First-principles data

Crystal; Space group; System; Functional; Remark; Result
HgZn3Te4; #31; bismuth atom occupying a mercury lattice site, 1 in every 4 substituted; vdW-DF3-opt2; doubtful: it includes the strain energy of another functional's geometry; ΔE_sub 1.19 eV
rubidium calcium chloride (RbCaCl3); #161; -; BEEF-vdW; -; theoretical E_gap 5.49 eV